compound	symmetry	system	experiment	functional	result
Cs3VSe4	#62	-	-	r2SCAN+rVV10	formation energy -1.33 eV/atom
wurtzite ZnS	P63mc	-	-	r2SCAN+rVV10	net magnetic moment 0.00 μB/atom
GaWO3(OH)3	#173	-	-	DFT-HSE06	calculated least direct gap 5.03 eV
Ta36InSi17C18	#160	(01-12) slab	-	DFT-r2SCAN	surface energy 2.39 J/m2
Ba3AgWO6F	#4	(001) slab	-	DFT-r2SCAN	surface energy 0.43 J/m2
chalcopyrite CdSnP2	-	-	electronic permittivity 10 (chalcopyrite, 300 K, unpolarized, infrared)	DFT-r2SCAN	electronic permittivity by r2SCAN 10.58
In3AlAs4	#215	-	-	DFT-HSE06	calculated band gap 0.96 eV
Ru4TeSe7	#146	-	-	r2SCAN+rVV10	energy above competing phases 23 meV/atom
Ta5Nb4Mo3B4C8	#38	(001) slab	-	DFT-r2SCAN	adsorption energy of whole H2O in r2SCAN -0.61 eV
Cs2NiTe2S	#2	-	-	r2SCAN+rVV10	net magnetic moment 0.00 μB/atom
LiTlZn14S16	#156	-	-	r2SCANh	calculated band gap with spin-orbit coupling 1.97 eV; density 4.25 g/cm³; energy above competing phases 20 meV/atom
WO3	#46	-	WO3 (P21/c): band gap 2.6 eV (bulk)	DFT-HSE06	calculated band gap 3.08 eV